First-principles data

crystal  symmetry  method  remark  electron effective mass [m_e]
CoC6N6H3  P-31m  GGA-PBEsol  doubtful  2.39